Computed values

[DFT (LDA)] Ni12Zn3GaN3 (space group R-3m): spin-fluctuation contribution μs to the electron-electron repulsion = 0.41